{"compound": "Zr2Fe3Si(20-21)", "space_group": "P63/mmc, No. 194", "method": "r2SCAN", "specific surface energy [J/m²]": 2.38}
{"compound": "Rb2CaF4", "space_group": "I4/mmm", "method": "AFQMC on cohesion (with the RPA's size correction)", "atomisation energy per atom calculated with AFQMC [eV/atom]": 4.441, "proportion of the cohesion energy arising from correlation effects [%]": 26}
{"compound": "BaCaP4O12", "space_group": "P21/c, No. 14", "method": "r2SCAN+rVV10", "modulus of rigidity (G) [GPa]": 26, "Young's modulus of elasticity [GPa]": 65}
{"compound": "YNi2P2", "space_group": "I4/mmm", "method": "r2SCAN", "computed bandgap energy [eV]": 0.00}
{"compound": "ZrNb2C2", "space_group": "R-3m, No. 166", "method": "r2SCAN", "modulus of rigidity (G) [GPa]": 133, "Young's modulus of elasticity [GPa]": 333}
{"compound": "YMgAu", "space_group": "P-62m, No. 189", "method": "r2SCAN", "net magnetization [μ_B/atom]": 0.00}
{"compound": "Ruddlesden–Popper Sr3V2O7", "space_group": "I4/mmm, No. 139", "method": "HSE06", "V/N [A^3/atom]": 12.4}
{"compound": "Rb3AuSn4(110)", "space_group": "Pmmn, No. 59", "method": "r2SCAN", "remark": "may be polar", "specific surface energy [J/m²]": 0.25}